{"formula": "freestanding (110)-oriented tetragonal Hf0.5Zr0.5O2 (P42/nmc) thin film with a thickness of 6 cation layers", "case": "4 H2O adsorbed on each side of the slab per 26 Å² cell, Hf and Zr on alternating planes, indexed to a 3.6 × 3.6 × 5.2 Å bulk cell", "xc": "r²SCAN+rVV10", "remark": "not checked against measurements; some molecules are loosely bound and turn easily; sensitive to the arrangement of H; the k-mesh can miss a band edge", "electron affinity (from the bulk band edge, mean of both faces) [eV]": 1.90}